| formula | symmetry | system | functional | remark | effective activation energy at 300 °C of diffusion by the Y vacancy, formation plus migration (along c) [eV] | effective activation energy at 300 °C of diffusion by the divacancy, formation plus migration (along c) [eV] | effective activation energy at 300 °C of diffusion by the Y interstitial, formation plus migration (along c) [eV] |
|---|---|---|---|---|---|---|---|
| hexagonal YAl₃ | P6₃/mmc, No. 194 | Y-rich by 0.2 at.% | RPBE + dilute-defect thermodynamics | the same calculation in r2SCAN missed its lab check on diffusion in compounds; a lower path may exist | 6.73 | 5.76 | 4.24 |